Formula & Case & Method & Remark & Result \\
\hline
Mo(CH$_3$)Cl* → MoCl* + CH$_3$* on Mo(110) & - & r2SCAN+rVV10//rev-vdW-DF2 & this method puts whole depositions too far uphill & reaction energy with each species adsorbed separately 0.06 eV \\
the reaction H2* + O* → OH* + H* on Ru(0001) & - & RPBE//rev-vdW-DF2 & not checked against measurements & reaction energy with each species adsorbed separately 0.01 eV \\
clean (110) surface of tungsten & reaction [S]* + Hf(NMe2)4 → NMe2* + [S]Hf(NMe2)3* (Hf(NMe2)4 = tetrakis(dimethylamido)hafnium) at a full inhibitor layer of butanethiol (bound by BuSH → C4H9* + S* + ½ H2; 2.7 per nm²), 1.48 nm² surface unit cell & r2SCAN+rVV10 & not checked against measurements & adsorbed-product state energy with respect to the isolated reactants -0.02 eV \\
reaction Ir(cod)(Cp)* + H* → Ir(cod)* + CpH* on Ir(211) & cod: 1,5-cyclooctadiene & rev-vdW-DF2 & this method puts whole depositions too far uphill & reaction energy with each species adsorbed separately -3.40 eV \\
amorphous SiO$_2$ surface bearing 4.1 OH groups per nm² & reaction O-H* + Ru(tmm)(CO)3 → O-Ru(CO)3(tmm·H)* (Ru(tmm)(CO)3 = tricarbonyl(trimethylenemethane)ruthenium) at a full inhibitor layer of (tert-butyl)(dimethylamino)dimethylsilane (bound by SiMe2(tBu)(NMe2) + H* → SiC6H15* + C2H7N; 2.1 per nm²), less one molecule per cell,, 1.45 nm² surface unit cell & r2SCAN+rVV10 & not checked against measurements; one patch of a glass that a learned potential made; the slab has a lower form & adsorbed-product state energy with respect to the isolated reactants -0.47 eV \\
clean (111) surface of copper & reaction HfI4 → HfI3* + I*, 0.88 nm² surface unit cell & RPBE//r2SCAN+rVV10 & not checked against measurements & adsorbed-product state energy with respect to the isolated reactants -0.06 eV \\
RhCl(PF$_3$)* → RhCl* + PF$_3$* on Rh(111) precovered with 6.0 N atoms/nm² & 1.01 nm² surface supercell & rev-vdW-DF2 & this method puts whole depositions too far uphill; the layer rearranges into a lower form than its reference; the layer has a lower arrangement that the search missed & reaction energy with each species adsorbed separately -0.10 eV \\
clean (100) surface of TiN & reaction [C4H9S]* + MoOF4 → F* + [C4H9S]MoOF3* at a full inhibitor layer of butanethiol (bound by BuSH → C4H9S* + ½ H2; 5.6 per nm²), less one molecule per cell,, 1.78 nm² surface unit cell & rev-vdW-DF2//r2SCAN+rVV10 & not checked against measurements; in the adsorbed product the ligand only bridges to the surface; the reference layer relaxed to a lower form & adsorbed-product state energy with respect to the isolated reactants -1.30 eV \\